Simulation summary

Compound	Symmetry	Case	Method	Remark	Maximum zone-center phonon frequency (no LO-TO splitting) [1/cm]	experiment
Fe7Ni	R-3m	-	SevenNet-l3i5 (machine-learned potential)	without LO-TO splitting	258	-
Bi2Au2Ba	P2_1/m, monoclinic	-	DFT (r2SCAN)	without LO-TO splitting	120	-
SrN6	Fddd, orthorhombic	at 7.5 gigapascals	DFT-PBEsol	without LO-TO splitting	2219	-
CaCd2Zn2Te5	R3m	+0.75% uniaxial strain along [0001]	PET-MAD-S 1.6 (machine-learned potential)	without LO-TO splitting	233	-
PbCdF6	R-3, rhombohedral	-1.5% (0001) biaxial strain	DFT (LDA)	without LO-TO splitting	517	-
ZnNiSc2	P4/mmm, tetragonal	-	DFT (r2SCAN)	without LO-TO splitting	252	-
AlGaIn2P3Sb	Cm, monoclinic	-	DFT (LDA)	without LO-TO splitting	390	-
Rb2K2CdP2	R-3m	-	DFT (r2SCAN)	without LO-TO splitting	341	-
SnVHfS6	R3, rhombohedral	-	r2SCAN+D3(BJ)	without LO-TO splitting	351	-
TaFe2Ge	Fm-3m, cubic	-	DFT-PBEsol	without LO-TO splitting	226	-
GaNaAs	C2/m, monoclinic	-1% (001) biaxial strain	DFT (r2SCAN)	without LO-TO splitting	269	-
Mg2ScSn	P4/mmm	+1.2% biaxial strain in the (001) plane	WC	without LO-TO splitting	270	-
ZnPb4Se2Te3	I-4m2	on the lattice of ZnHg4Se2Te3	MACE-MPA-0 (machine-learned potential)	without LO-TO splitting	231	-
Tl2AgRhH6	P-3m1	-	WC	without LO-TO splitting	1815	-
GePb3C3Sn	R3m, rhombohedral	-	DFT (r2SCAN)	without LO-TO splitting	621	-
trigonal Se	P3121	-0.75% biaxial strain in the (10-10) plane	rVV10	without LO-TO splitting	196	unstrained Se (trigonal selenium, P3121): highest zone-centre phonon = 237 cm⁻¹ (single crystal, A1, Raman)
Pt2SSe	P-4m2, tetragonal	-1% [110] uniaxial strain	DFT-PBEsol	without LO-TO splitting	433	-
Li3BN2	P42/mnm	at 15 GPa	PET-OMat-S (machine-learned potential)	without LO-TO splitting	1793	-
YInO2	P6_3/mmc, hexagonal	-	DFT (r2SCAN)	without LO-TO splitting	568	-
Rb2ZnGeSe4	I-42m	-	DFT (LDA)	without LO-TO splitting	280	-
aluminium selenide	R-3c, rhombohedral	-	DFT (r2SCAN)	without LO-TO splitting	363	-
CdSnSSe	P-6m2	-	PET-MAD-S 1.6 (machine-learned potential)	without LO-TO splitting	234	-
Al3Ga2P3N2	R3m, rhombohedral	-	DFT-PBEsol	without LO-TO splitting	704	-
InAgAuPd	I-4m2, tetragonal	-	PET-OMat-S (machine-learned potential)	without LO-TO splitting	151	-